Calculated properties

Calculations on MgCd₃SSe₃ in #160 (+1% biaxial strain in the (0001) plane) with HSE06 yield a lattice strain Δd/d0 of the (0001) planes of -0.816 %.